Crystal; Symmetry; Functional; Result
Pb3BeSSe3; Cm; HSE06; E_form -0.56 eV per atom
tetragonal CaIn2Bi; P4/mmm; r2SCAN; bulk modulus 38 GPa